Calculated properties

Within rev-vdW-DF2//r²SCAN+rVV10, the reaction SiH(NMe2)3 → SiH(NMe2)2* + NMe2* (dissociative adsorption) on bare a-InGaZnO4 (A_cell = 1.16 nm²) (remark: r2SCAN+rVV10 missed its lab check on barriers; a higher saddle may lie on the way; one patch of a glass that a learned potential made) is found to have an activation barrier (from the adsorbed state) of 1.16 eV, a transition-state energy (relative to the separated reactants) of -1.26 eV and a reverse barrier of 0.19 eV.
A C atom (bonded to 2 F, and to 2 Mo of the surface) of intact adsorbed CF2 on Mo(110) with half a monolayer of O adsorbed at three-fold hollows in a (2×1) pattern (adsorbed at a surface density of 0.89 × 10¹⁴ per cm²) was studied in PBEsol ΔSCF on r²SCAN+rVV10 geometries (remark: not checked against measurements), where its core-level C 1s binding-energy shift (relative to C bonded to 2 F in gaseous CF2, after adding the adsorbate-free surface's work function) equals -6.73 eV.
An ordered monolayer of the amine C6H7N (R-NH2 → RNH2*, R = phenyl) on bare (10-10)-oriented AlN surface (Γ = 3.24 molecules nm⁻², 1/cell) was studied in r²SCAN+rVV10 on rev-vdW-DF2 geometries (remark: not checked against measurements; protons moved, so the layer isn't quite the equation's product), where its reaction energy per molecule (from the uncoated surface and the gas, negative if favourable) equals -3.40 eV.
gaseous CoI3 (name: cobalt triiodide) was studied in G0W0@ωB97X-D3(BJ)//ωB97X-D3(BJ) (remark: not checked against measurements), where its binding energy of occupied level 19 (counted from the highest, with levels of like energy grouped) equals 21.7 eV.
Ir on Ga's site in β-Ga2O3 (C2/m) (charge +2, spin 1, on the Ga site with 6 O at a mean 2.00 Å, about Cs symmetry, nucleus: Ga with 6 O at 1.91 to 2.11 Å, 3.13 Å from the atom with the most spin, mean of 2 alike) was studied in r²SCAN on HSE06 geometries (remark: the isotropic part lacks core polarization; in a test radical the isotropic part was over 25% off the all-electron value), where its isotropic ⁶⁹Ga hyperfine coupling a equals -13.7 MHz and its axial ⁶⁹Ga hyperfine coupling b (A∥ = a + 2b) equals 0.32 MHz.
Within RPBE//r²SCAN+rVV10, the etch step *TiF + *F → TiF2(g) (the Ti is an adatom, and takes F from the terrace) on Ti(0001) with its terrace covered by 3.4 F per nm² (1.19 nm² slab cell) (remark: not checked against measurements; its electronic state is in doubt; r2SCAN+rVV10's magnetism here may be an artefact) is found to have an activation barrier of 0.53 eV and a reverse barrier (from the adsorbed products) of 0.33 eV.
Within LAK on r²SCAN geometries, an O atom (bonded to 3 In and 1 Ga; 2.66 Å from the defect) at an O vacancy (charge +2; the missing O was bonded to 2 In and 2 Ga; nearest metals Ga at 2.4 Å, In at 2.5 Å, Ga at 2.6 Å, In at 2.9 Å and In at 3.6 Å) in amorphous oxide with a metal composition of In:Ga:Zn = 2:3:1 (remark: such values missed their lab check; a learned potential made the glass) is found to have a quadrupole coupling C_Q of ¹⁷O of -1.65 MHz.
Ga2Te3 bilayer (α-In2Se3 type) with the upper layer fourfold side down on the lower layer fourfold side up, sliding from AcBbA BcCaB to AcBbA CaAbC (site order: bottom to top, uppercase = anion) was studied in r²SCAN+rVV10 (remark: not checked against measurements; a layer's own planes slip at some shifts, so it may keep its form only by symmetry), where its lattice constant (fixed at the lone layer's) equals 4.093 Å, its change in the electrostatic potential step (vacuum above minus below) equals 75.2 mV, its switchable 2D polarization (half the magnitude of the change in the vertical dipole per area) equals 0.333 pC/m and its interlayer binding energy equals 15.58 meV/Å².
Cu at the Zr position in ZrSiO4 (I4_1/amd) was studied in r²SCAN, where its Bader charge of the Cu atom (defect charge +1) equals 1.55 e, its Bader charge of the Cu atom (defect charge -1) equals 1.55 e, its Bader charge of the Cu atom (defect charge -2) equals 1.38 e and its Bader charge of the Cu atom (defect charge -3) equals 0.84 e.
Within optB88-vdW//rev-vdW-DF2, the loss of one F atom from adsorbed CF4 to the Co(0001) surface, leaving CF3* and F* (remark: not checked against measurements) is found to have a reaction energy (each species adsorbed separately) of -0.57 eV.
Sr at the Hf position in polar orthorhombic HfO2 (Pca2_1) (charge -1, spin 1/2, about C1 symmetry, nucleus: Sr with 8 O at 2.32 to 3.04 Å, part of the defect, 2.33 Å from the atom with the most spin) was studied in HSE06 (remark: this charge is never the stable one; the electron may be partly the host's own), where its net f spin on the atom (in its PAW sphere) equals 0.003 electrons.
An In atom (neighbours O at 2.11, 2.13, 2.18, 2.22, 2.27 and 2.36 Å; nearest metal In at 3.07 Å; 4.39 Å from the defect) at an O vacancy with one H 2.1 Å away (charge 0; as H on metal; the missing O was bonded to 2 In, 1 Ga and 1 Zn; the metals nearest to the vacant site are In at 1.7 Å, In at 1.8 Å, Ga at 2.5 Å, Zn at 2.6 Å and Zn at 3.2 Å) in amorphous oxide with a metal composition of In:Ga:Zn = 2:1:3 was studied in LAK on r²SCAN geometries (remark: a learned potential made the glass; this form is never the stable one in HSE06), where its net s spin on the atom (in its PAW sphere) equals -0.001 electrons, its net p spin on the atom (in its PAW sphere) equals -0.001 electrons and its net d spin on the atom (in its PAW sphere) equals 0.000 electrons.
Within BEEF-vdW on rev-vdW-DF2 geometries, an ordered monolayer of the amine C12H27N (R-NH2 → RNH2*, R = dodecyl) on bare Ir(111) (5.24 molecules per nm², 1 per cell) (remark: not checked against measurements) is found to have a work function of the uncoated surface of 5.72 eV.
The ligand transfer F* + TiBr4 → Br* + TiFBr3, which hands Br to a top Li atom (originally bonded to 5 F) on LiF(100) (1.18 nm² cell) was studied in rev-vdW-DF2//r²SCAN+rVV10 (remark: not checked against measurements), where its adsorption energy before reaction (negative if bound) equals -0.28 eV and its reaction energy (from the separated reactants to the separated products) equals 0.24 eV.
The band of the Al-O stretch of OH bonded to two Al (one mode per cell) at the reacting site after the step O-H* + O-SiMe2(NMe2)* → (O)2SiMe2* + HNMe2 (earlier: SiMe2(NMe2)2 binds at O-H and loses NMe2 as HNMe2) on hydroxyl-terminated α-Al2O3(0001) (15.3 μ-OH/nm²) (1.4 nm² per periodic cell) was studied in PBEsol (remark: such values missed their lab check in r2SCAN+rVV10; the product may have lower forms; less sure, as it couples to atoms that were held), where its harmonic wavenumber equals 643 cm-1.
Within PBEsol on r²SCAN geometries, Al on Mo's site (in the electrode's outer plane; nearest its centre are Al at 0.0 Å, O at 1.9 Å and Mo at 2.7 Å) in a stack of monoclinic HfO2(010) between Mo(110) electrodes (remark: atoms' shifts narrowly missed their lab check; one small model of the interface) is found to have an initial-state O 1s binding-energy shift caused by the defect (one atom 1.9 Å from the defect's centre) of 0.08 eV, an initial-state Mo 3d binding-energy shift caused by the defect (mean over 2 atoms 2.7 Å from the defect's centre, the lower in value of 2 sorts there) of -0.14 eV, an initial-state Mo 3d binding-energy shift caused by the defect (one atom 2.7 Å from the defect's centre, the higher in value of 2 sorts there) of -0.10 eV, an initial-state Mo 3d binding-energy shift caused by the defect (mean over 2 atoms 2.8 Å from the defect's centre) of -0.14 eV, an initial-state Hf 4f binding-energy shift caused by the defect (one atom 3.0 Å from the defect's centre) of 0.16 eV and an initial-state Mo 3d binding-energy shift caused by the defect (mean over 2 atoms 3.0 Å from the defect's centre) of 0.03 eV.
Within r²SCAN with HSE06 band edges, interstitial Pt in InAl7N8 (Cm) (an ordered alloy) (remark: a lower state may be missing) is found to have a zero phonon line (electron capture at charge +1) of 3.03 eV, a relaxation energy (electron capture at charge +1) of 1.01 eV, a mean phonon energy (electron capture at charge +1) of 57 meV, a classical barrier to nonradiative capture (electron capture at charge +1) of 1.01 eV and an emission width at 300 K (electron capture at charge +1) of 0.63 eV.
Ir(CH2CHCH)* → Ir* + CH2CHCH* on the Al/Ir-terminated IrAl(110) surface with 5.9 Al(CH3) nm⁻² preadsorbed (slab cell with a surface area of 1.02 nm²) was studied in RPBE//rev-vdW-DF2 (remark: the layer rearranges into a higher form than its reference, and a lower one may exist; an adsorbed state may be short-lived; the saddle is mainly another motion than the bond's breaking), where its activation barrier from the adsorbed reactant equals 2.01 eV.
Within r²SCAN + T-matrix and Boltzmann transport, an interstitial Al atom in 3C-GaP (charge +1, defect conc. 1E20 cm-3, w/o free-carrier scattering) (remark: this method missed its lab check on dopants that give free carriers; the defect's scattering is probably a little low; may not be converged in the phonon mesh) is found to have a reduction of the lattice thermal conductivity at 300 K of 68 % and an added thermal resistivity at 300 K of 21 m K/kW.
P trapped at a vacancy of Ti in TiSi2 (Cmcm) (P next to 8 Si, including the vacancy's formation, P taken from P2 gas, removed Ti referred to the pure element) was studied in PBEsol on rescaled r²SCAN geometries (remark: not checked against measurements), where its solution energy (without zero-point energy) equals 3.10 eV and its solution energy (with zero-point energy from r2SCAN) equals 3.12 eV.
N at the O position neighboring a vacant Zn site in zincite (ZnO) (N↑ − N↓ equivalent to 0 μB at q = +3 and 1 μB at q = +2, higher-lying local minimum at q = +2) was studied in r²SCAN (remark: it has rearranged away from the named sites; the same atoms are lower as another defect; one charge is never the lowest (negative U); such barriers missed their lab check, and real ones can be far lower), where its classical capture barrier from the configuration-coordinate curves (hole capture at charge +2) equals 0.13 eV.
Within LAK on r²SCAN geometries, an In atom (bonded to 5 O; 3.78 Å from the defect) at an O vacancy holding one H (charge -1; as H on metal; the missing O was bonded to 2 In and 2 Zn; nearest metals Zn at 2.0 Å, In at 2.0 Å, Zn at 2.2 Å, In at 2.4 Å and Zn at 3.1 Å) in amorphous oxide with a metal composition of In:Ga:Zn = 5:1:6 (remark: such values missed their lab check, which had only other elements; a learned potential made the glass; it may ionize in a larger cell; metals trap two of the electrons, and in HSE06 such forms are almost never as stable as charge +1; the sign means little, as η is near 1) is found to have a quadrupole coupling C_Q of ¹¹⁵In of -262 MHz.
interstitial H in amorphous In-Sn-Zn oxide (In:Sn:Zn = 3:1:2) (charge -1, with H bonded to In at 1.83 Å, In at 2.31 Å, and 2.44 Å from the nearest O) was studied in r²SCAN (remark: a learned potential made the glass; this method's wavenumbers just missed their lab check), where its highest harmonic wavenumber of H equals 1438 cm-1 and its Bader charge of H equals -0.44 e.
near-interfacial oxygen vacancy in the Al2SiO5/GaN(0001) system (interface 2 between GaN (N face, (000-1)) and amorphous Al2SiO5, 1.1 Å into the Al2SiO5) was studied in r²SCAN (remark: one site in one model; a lower structure may be missing; the same calculation in HSE06 missed its lab check), where its transition level above valence band of GaN (+2/0) equals 1.85 eV.